Simulation summary

## rock-salt PbSe in Fm-3m, Ga on Pb's site
HSE06 results
distance from the Ga atom to its nearest neighbour, Se (charge +1): 2.44 Å
displacement of the Ga atom from the lattice site (charge +1): 0.70 Å